Computed values

r2SCAN+D3(BJ) run on Bi2 S3 [P2_1/c, no. 14] finished: ⟨dNN⟩ (Bi site, 3-fold coordination) = 2.700 Å
r²SCAN run on Sr2PdPtBi2 [Pc] finished: ⟨dNN⟩ (Bi site, 3-fold coordination) = 2.694 Å